RhPtAgO₄ [P2/m], temperature: 300 by DFT-HSE06 => maximum directional lattice thermal conductivity κ_lat at T = 300 K (BTE with HSE06 force constants) 87.48 W/m·K, directionally averaged lattice thermal conductivity κ_L of the isotopically pure crystal at 300 K from the HSE06 phonon BTE 57.54 W/m·K, relative contribution of four-phonon processes to the scattering of heat-carrying modes at 300 K, from the Boltzmann transport equation with HSE06 17.0 %, phonon mean-free-path at a normalised accumulated thermal conductivity of 0.5 at 300 K (Peierls–Boltzmann equation, HSE06) 124.5 nm, κ_lat (a axis, 300 K, HSE06 BTE) 61.76 W/m·K, κ_ph,b (300 K, HSE06 BTE) 87.48 W/m·K